Calculated properties

Ti-doped m-Hf0.5Zr0.5O2 (P21/c), 12.5 cat% Ti, clamped to the polar phase's (111) plane at -2% biaxial strain, in its own lowest orientation, one quasi-random Hf14Zr14Ti4O64 cell | r2SCAN+rVV10 (remark: the monoclinic phase is strongly distorted) | effective CN of Ti: 5.4 | average bond distance of Ti to its bonded neighbors: 1.969 Å | effective CN of Hf: 6.5 | average bond distance of Hf to its bonded neighbors: 2.109 Å | effective CN of Zr: 6.2 | average bond distance of Zr to its bonded neighbors: 2.111 Å
antipolar orthorhombic Pbca HfO2 with a titanium cation fraction of 6.25%, clamped to the polar phase's (111) plane at -2% biaxial strain, in its own lowest orientation, one quasi-random Hf30Ti2O64 cell | r2SCAN+rVV10 | effective CN of Ti: 6.4 | average bond distance of Ti to its bonded neighbors: 2.029 Å | effective CN of Hf: 6.8 | average bond distance of Hf to its bonded neighbors: 2.118 Å | effective CN of O: 3.4 | average bond distance of O to its bonded neighbors: 2.109 Å
rutile TiO2 with 3 Ta for Ti and 1 Li for Ti in 16 formula units, lowest arrangement found, stress-free, space group Cm | r2SCAN+rVV10 (remark: not checked against measurements; the rutile cell can't hold a distortion that may lower it) | effective coordination number (ECN) of titanium: 5.9 | largest deviation of Ti from its ideal lattice site: 0.08 Å | average length of the bonds to lithium: 2.063 Å | min. Li bond length: 2.042 Å | effective coordination number (ECN) of lithium: 6 | largest deviation of Li from its ideal lattice site: 0.02 Å
antipolar orthorhombic (Pbca) Hf0.25Zr0.75O2 with Ti on 6.25% of the cation sites, stress-free, one quasi-random Zr23Hf7Ti2O64 cell | r2SCAN+rVV10 | effective CN of Ti: 6.4 | average bond distance of Ti to its bonded neighbors: 2.043 Å | effective CN of Zr: 6.8 | average bond distance of Zr to its bonded neighbors: 2.146 Å | effective CN of Hf: 6.9 | average bond distance of Hf to its bonded neighbors: 2.135 Å